Simulation summary

CsCl-type CoAl was studied in WC, where its density of states within about 0.2 eV of the Fermi level equals 0.430 states/eV per atom and its mean Fermi velocity equals 2.832 10⁵ m/s.
antifluorite K$_2$Se (Fm$\bar{3}$m) (under biaxial strain of +3% in the (001) plane, other dimensions fixed) was studied in r²SCAN, where its mean electron effective mass equals 0.34 electron masses.